Calculated properties

O vacancy near the interface of amorphous Al2O3 on cubic bixbyite In2O3(001), 2.4 Å into the bixbyite In2O3 from interface 1, at a site bonded to 4 In, Fermi level at the VBM of bixbyite In2O3, against O2 molecules; DFT-r2SCAN (remark: one site in one model; not checked against measurements); defect formation energy E_f for q = +2 0.25 eV; defect formation energy E_f for q = +1 2.31 eV; defect formation energy E_f for q = 0 4.18 eV
ruthenium deposition on Ru(10-15) via successive (η6-PhEt)Ru(η4-butadiene) and N2H4 thermal ALD half-cycles, doses: 10 Pa for 2 s then 100 Pa for 10 s, with 5 s purges, PhEt: ethylbenzene; a mean-field microkinetic model on optB88-vdW//rev-vdW-DF2 (worse than guessing on published processes) (remark: this model missed its lab check; every site acts as a step edge in the model; the precursor already loosens a ligand as it lands; the model has no sink for the precursor's carbon, so any that stays limits growth; no growth of Ru, with solid C favoured; that may be false, as this functional puts deposition too far uphill); net Ru growth per cycle at 100 °C 0.00 atoms/nm²; net Ru growth per cycle at 200 °C 0.00 atoms/nm²; net Ru growth per cycle at 300 °C 0.12 atoms/nm²
gas-phase dissociation Si(nPr)(OMe)2⁺ → Si(nPr)(OMe)⁺ + OCH3; ωB97M-V//ωB97X-D3(BJ) (remark: not checked against measurements); ΔE of dissociation at 0 K 5.20 eV
amorphous oxide of Ga and Zn in the atomic ratio 5:1, O atom (bonded to 2 Ga and 1 Zn; 3.11 Å from the defect) at interstitial H (charge -1; as H on metal; nearest metals Zn at 1.7 Å, Ga at 1.7 Å, Zn at 3.1 Å, Ga at 3.2 Å and Zn at 3.2 Å); DFT-r2SCAN (remark: not checked against measurements; a learned potential made the glass; usually not the lowest form at this charge; includes a lasting rearrangement of the glass; without the cell's charged background, about 0.2 eV higher per unit of positive charge; with the core hole its sign may differ); initial-state O 1s binding energy relative to the average for oxygen in the defect-free film -0.24 eV; initial-state O 1s core-level shift (CLS) from the same atom's binding energy in the pristine structure -0.10 eV
CF2CO* on Ir(211); rev-vdW-DF2; shortest O-Ir distance (adsorbate O, surface Ir) 2.12 angstrom; shortest C-Ir distance (adsorbate C, surface Ir) 2.07 angstrom; intramolecular O–C bond length of the adsorbed species 1.39 angstrom; r(C–C) within the adsorbate 1.50 angstrom; intramolecular C–F bond length of the adsorbed species 1.37 angstrom
Si3Ge:Ga (P-4m2, 12.5% of Ge sites, [Ga] = 1.5×10²¹ cm⁻³), ordered alloy phase, periodic dopants in the neutral charge state, undoped r2SCAN lattice vectors, spin-orbit effects omitted; HSE06 on r2SCAN geometries (remark: not checked against measurements); root-mean-square matrix element for hole scattering by dopants, multiplied by the cell volume, at wavevector transfer 0.81 Å⁻¹ and 0.34 eV from the band edge 91 eV Å³
orthorhombic Pca2₁ HfO2, biaxially strained (+2%) (011) film, monodomain state, direction 1 the long axis and direction 3 the polar axis, with P measured from fluorite; r2SCAN+rVV10 (remark: not checked against measurements); e33 -1.67 C/m²; e31 -2.83 C/m²; e32 -1.82 C/m²; e15 -0.54 C/m²; e24 0.54 C/m²
F-43m phase of SiGe with Sb-for-Si substitution at 6.25% of the Si positions (doping level 1.5×10²¹ cm⁻³), ordered alloy phase, periodic dopants in the neutral charge state, undoped r2SCAN lattice vectors, spin-orbit effects omitted; HSE06 on r2SCAN geometries (remark: not checked against measurements); EF − EC (rigid-band approximation, undoped host at the same electron concentration) 0.370 eV; N(EF) of the undoped host with rigid bands filled to the same electron concentration 6.8e+21 per eV per cm³
rutile TiO2 supercell (8 formula units) with 1 Al substituting for Ti and 1 F for O, coherent epitaxial (101) film on MoO2, most stable of the arrangements tested, P1 structure, in the ideal rutile frame; PBEsol on r2SCAN+rVV10 geometries (remark: not checked against measurements; for one orientation of the dopants); mean Born effective charge Z*aa of O -2.46 e; bb component of the Born effective charge tensor averaged over O sites -2.62 e; average dynamical effective charge of oxygen in the c direction -3.30 e; mean Born effective charge Z*aa of F -1.37 e; bb component of the Born effective charge tensor averaged over F sites -1.47 e; average dynamical effective charge of fluorine in the c direction -1.75 e
TiZrPb2O6 [R3m], substitutional Sb impurity at the Pb site, substitutional site 3a, coordination number 9 with O ligands, mean bond length at the site 2.77 Å; DFT-r2SCAN; closest antimony–oxygen distance, charge state +3 1.97 angstrom; magnitude of the Sb displacement from its lattice site for defect charge +3 0.75 angstrom; closest antimony–oxygen distance, charge state +1 2.02 angstrom; magnitude of the Sb displacement from its lattice site for defect charge +1 0.39 angstrom
Sn-on-In substitutional defect near the amorphous HfO2/amorphous In2O3 heterointerface, 6.6 Å deep in a-In2O3, measured from interface 1; DFT-r2SCAN (remark: one site in one model; shallow levels aren't counted); lowest-formation-energy charge state across the whole amorphous In2O3 band gap 1 e
[PtCl2(OH)3(H2O)]⁻ in aqueous solution, octahedral, S = 0; B3LYP-D4/C-PCM with no outer waters; harmonic wavenumber of the highest-frequency mode 3758 cm-1
a-InGaZnO (In:Ga:Zn = 2:1:1), Ga atom (bonded to 4 O; 2.97 Å from the defect) at an O vacancy holding one H (charge +1; as H on metal; the missing O was bonded to 1 In, 1 Ga and 1 Zn; nearest metals Zn at 1.7 Å, In at 2.1 Å, Ga at 2.5 Å, Ga at 3.0 Å and Zn at 3.6 Å); DFT-r2SCAN (remark: not checked against measurements; a learned potential made the glass; includes a lasting rearrangement of the glass; without the cell's charged background, about 0.2 eV higher per unit of positive charge; with the core hole its sign may differ); initial-state Ga 1s binding energy relative to the average for gallium in the defect-free film 0.51 eV; initial-state Ga 1s core-level shift (CLS) from the same atom's binding energy in the pristine structure 0.09 eV
a-InGaZnO (In:Ga:Zn = 3:1:2), 13 non-hydroxyl O atoms (those within 4 Å of the defect) at interstitial H (charge +1; as a hydroxyl; nearest metals In at 2.5 Å, Zn at 2.5 Å, Zn at 2.5 Å, Ga at 2.7 Å and Ga at 3.0 Å); DFT-r2SCAN (remark: not checked against measurements; a learned potential made the glass; without the cell's charged background, about 0.2 eV higher per unit of positive charge); average defect-induced change in the initial-state O 1s binding energy of the same atoms 0.05 eV
ZnO, substitutional Pd impurity at the Zn site, μ_tot(q = +2) = 2 μB, μ_tot(q = +1) = 3 μB; DFT-r2SCAN (remark: one charge would lose its carrier to a band); ΔQ in the one-dimensional configuration coordinate diagram (+2/+1) 6.70 amu^½ Å; largest single-atom relaxation between charge states +2 and +1 0.85 angstrom
MoSi2 [I4/mmm], migration of the Ru interstitial; DFT-r2SCAN; transition-state ruthenium magnetic moment 0.34 μ_B; relaxation volume at the saddle point 25.7 Å³; d_min(Ru-Si) at the TS 2.16 angstrom; d_min(Ru-Mo) at the TS 2.43 angstrom
(100) surface of CsCl-type RuAl with one N atom per periodic cell adsorbed on its terminating Al plane, A = 142 Å² per surface cell; LAK + Boltzmann transport (remark: the same calculation in r2SCAN missed its lab check on pure metals; a wider cell would probably scatter more); fraction of drift momentum lost in surface scattering, 1 - p (0 if specular) 0.206; slope of film resistivity versus inverse thickness per surface, thick-film limit 1.69 μΩ cm nm; diffuse scattering cross section per defect 27.2 Å²; defect-induced increase in the resistivity-thickness product, scaled to a defect density of 1 nm⁻² 2.24 μΩ cm nm
gas-phase dissociative electron attachment e⁻ + Hguan → guan + H⁻, parent molecule: N,N'-diisopropyl-N'',N''-dimethylguanidine, guan: the neutral radical of the N,N'-diisopropyl-2-dimethylamidoguanidinato ligand; ωB97M-V//ωB97X-D3(BJ) (remark: not checked against measurements); minimum energy thermochemically required for the reaction at 0 K 3.37 eV
α-MoTe2, substitutional Ge impurity at the Te site; r2SCAN+rVV10 with HSE06 band edges (remark: a lower state may be missing); minimum stable charge state -1 e
gas-phase reaction Al(CH3CH(CH2)CH3)2F → Al(CH3CH(CH2)CH3)F + CH3CH(CH2)CH3; a collision-limit estimate on ωB97M-V//PBE0-D3(BJ) with Lindemann falloff (remark: not checked against measurements); common logarithm of an upper bound to k in s⁻¹ at 300 °C, N2 bath gas at 100 Pa -10.5
ordinary Si-O bond in the near-interface region of a-SiO2 on a-InGaZnO4, model 2, 0.8 Å into the amorphous SiO2 from interface 2, total charge 0, reaction: Si-O + H2 → Si-H + H-O; RPBE (remark: one path at one site in one model; more than one step, with one saddle converged; no saddle lies above both ends; not checked against measurements); barrier for the forward reaction 0.94 eV; reverse barrier 0.00 eV
amorphous Al2O3 surface bearing 7.2 OH groups per nm², reaction O-H* + Mo(MeCp)(CO)2(NO) → O-Mo(CO)2(NO)* + MeCpH (Mo(MeCp)(CO)2(NO) = dicarbonyl(methylcyclopentadienyl)(nitrosyl)molybdenum) at a full inhibitor layer of acetylacetone (enol) (bound by Hacac + OH* → C5H7O2* + H2O; 3.6 per nm²), 1.11 nm² supercell; HSE06-D3(BJ)//r2SCAN+rVV10 (remark: not checked against measurements; a surface atom is drawn up, over an unknown barrier; an unconfirmed saddle; one patch of a glass that a learned potential made; the slab has a lower form); apparent barrier (transition state vs. separated reactants) 2.39 eV; barrier height measured from the adsorbed state 3.04 eV; ΔETS = ETS(with inhibitor) − ETS(without inhibitor), best site on each surface 2.18 eV
Si [Fd-3m], (100) cleavage through a layer of substitutional Ge on Si sites, Ge coverage 1.69 atoms nm⁻² or 1 per 4 primitive 1×1 cells, no net cell charge, cleavage through a 1.36 Å interlayer gap; PBEsol on rescaled r2SCAN geometries (remark: not checked against measurements; may be of another magnetic state); relaxed ΔW_sep per Ge atom (bulk-to-surface E_seg, negative if embrittling) -0.35 eV; relative shift of the relaxed separation work from the pure-crystal value -3.5 %; Griffith work of fracture after relaxation (both fracture surfaces together) 2.58 J m⁻²
CoMoB [Pnma], r2SCAN-relaxed structure, b < a < c; DFT-r2SCAN; ρ₀λ product along a (constant mean free path approximation) 42.9 ×10⁻¹⁶ Ω m²; ρ₀λ product along b (constant mean free path approximation) 25.8 ×10⁻¹⁶ Ω m²; ρ₀λ product along c (constant mean free path approximation) 41.7 ×10⁻¹⁶ Ω m²; ρλ product (constant mean free path, from the direction-averaged conductivity) 34.9 ×10⁻¹⁶ Ω m²
the reaction CH2* → CH* + H* on Al/Ir-terminated IrAl(110); RPBE//rev-vdW-DF2; Ea from the adsorbed reactant 0.70 eV
In2O3 in the amorphous phase, In atom (bonded to 7 O; 3.60 Å from the defect) at an O vacancy holding one H (charge +1; as H on metal; the missing O was bonded to 3 In; nearest metals In at 1.9 Å, In at 2.0 Å, In at 2.9 Å, In at 3.6 Å and In at 3.7 Å); HSE06 on r2SCAN geometries (remark: such values missed their lab check, which had only other elements; a learned potential made the glass); indium-115 quadrupolar coupling C_Q 132 MHz
InGaZnO4 (amorphous, quench rate = 3 K/ps), O atom (neighbours Zn at 2.03 Å (which has 4 O), In at 2.14 Å (5 O), In at 2.16 Å (5 O), In at 2.20 Å (6 O)), melt-quench model no. 2, without defects; LAK ΔSCF on r2SCAN geometries (remark: not checked against measurements; a learned potential made the glass); O 1s binding energy relative to the average for oxygen in the defect-free film 0.51 eV
AlN, substitutional Br impurity at the N site; DFT-r2SCAN (remark: this charge state isn't settled); QTAIM charge of the Br atom with the defect in the +2 charge state -0.96 e; QTAIM charge of the Br atom with the defect in the 0 charge state -0.97 e; QTAIM charge of the Br atom with the defect in the -1 charge state -0.96 e
Ga2Ni3Y [P6/mmm], r2SCAN-relaxed structure; r2SCAN + SOC + Boltzmann transport with a constant mean free path (remark: not checked against measurements); three-axis-averaged transverse orbital Δρ/ρ(0) at Bℓ = 100 T nm (ℓ the mean free path) 3.1 %; three-axis-averaged transverse orbital Δρ/ρ(0) at Bℓ = 1000 T nm (ℓ the mean free path) 88 %; ordinary (orbital) longitudinal magnetoresistance averaged over three axes at a field–mean-free-path product of 100 T nm 1.6 %; ordinary (orbital) longitudinal magnetoresistance averaged over three axes at a field–mean-free-path product of 1000 T nm 31 %
isolated neutral B–Tc atom pair, lowest-energy state found, ratio of the interatomic potential to the unscreened nuclear repulsion; scalar-relativistic r2SCAN (remark: not checked against measurements); screening function of the repulsive pair potential at 0.4 Å 0.112; screening function of the repulsive pair potential at 0.45 Å 0.0910; screening function of the repulsive pair potential at 0.5 Å 0.0747; screening function of the repulsive pair potential at 0.6 Å 0.0516
Pca2₁ HfO2 with In on 3.12% and Nb on 3.12% of the cation sites, fully relaxed, one Hf30InNbO64 SQS, uniform switching through the tetragonal P4_2/nmc structure; r2SCAN+rVV10; transition-state cell volume normalised by the number of cation sites 33.24 Å³; calculated VBM–CBM gap (at the transition state) 3.82 eV
gas-phase dissociative electron attachment e⁻ + SnMe2(tBu) → SnMe2⁻ + tBu; r2SCAN-D4//ωB97X-D3(BJ) (remark: not checked against measurements); minimum energy thermochemically required for the reaction at 0 K 0.28 eV